Simulation summary

formula; space group; system; functional; average outward displacement of the defect's nearest neighbors [Å]; largest displacement magnitude among host-lattice atoms [Å]
trigonal C2CrMo; P-3m1; neutral Mo antisite on the Cr site (Mo_Cr), calculated in a cell of 36 atoms; GGA-PBEsol; 0.057; 0.057
monoclinic GeSi5W3; Cm; neutral Si monovacancy (V_Si) (site 1 of 5), calculated in a cell of 27 atoms; GGA-PBE; -0.025; 0.125
monoclinic Al2O8TaV; Cm; neutral Al monovacancy (v_Al) (site 1 of 2), calculated in a cell of 36 atoms; GGA-PBEsol; 0.134; 0.293
CuPt-ordered As2GaIn; -; neutral As antisite on the Ga site (As_Ga), calculated in a cell of 28 atoms; r²SCAN; 0.127; 0.189
Cd6S5Se; P3m1; neutral Cd vacancy (site 6 of 6), 36-atom cell; GGA-PBEsol; -0.276; 0.292
trigonal Al2GaN3; P3m1; neutral Al monovacancy (V_Al) (site 1 of 4), calculated in a cell of 48 atoms; GGA-PBEsol; 0.215; 0.245
ThCr2Si2-type BaP2Zn2; -; neutral Zn monovacancy (V_Zn), calculated in a cell of 25 atoms; GGA-PBEsol; 0.050; 0.157
monoclinic CdMg4S5; Cm; neutral Mg monovacancy (V_Mg) (site 2 of 4), calculated in a cell of 30 atoms; r²SCAN; 0.093; 0.110